{"formula": "Y2IrPt3Al4", "sg": "P-4m2", "case": "Sn substituting for Al (site 1 of 3), 1 in 16", "xc": "GGA-PBEsol", "ΔE_sub [eV]": 0.74}
{"formula": "Cu2NiAsS4 (100) surface", "sg": "I-42m, no. 121", "case": "5.2 Å film", "xc": "GGA-PBEsol", "E_vac − EF [eV]": 5.15}
{"formula": "LaNi2SbC", "sg": "Cmcm, no. 63", "xc": "BEEF-vdW", "E_f [eV per atom]": -0.33}
{"formula": "HgZn2SSe2", "sg": "Imm2, no. 44", "xc": "r²SCAN", "mean atomic volume [Å³/atom]": 23.7}
{"formula": "Mg5Ga4Al4", "sg": "I4/m, no. 87", "xc": "SevenNet-l3i5 (machine-learned potential)", "remark": "without LO-TO splitting", "highest-frequency Γ mode without LO–TO splitting [cm⁻¹]": 225}
{"formula": "Ba5Sr4", "sg": "I4/mmm, no. 139", "case": "neutral Sr vacancy, 27-atom cell, Ba-rich", "xc": "r2SCAN+SOC", "remark": "doubtful: it includes the strain energy of another functional's geometry", "defect formation energy [eV]": 0.97}
{"formula": "CaPdO3", "sg": "P6322", "xc": "GGA-PBEsol", "remark": "doubtful", "harmonic mean of the directional hole effective masses [m_0]": 2.896}
{"formula": "HgZn5Se3Te3", "sg": "Cm", "case": "neutral Zn vacancy (site 4 of 5), 36-atom cell, from the pure elements", "xc": "r²SCAN", "defect formation energy [eV]": 2.71}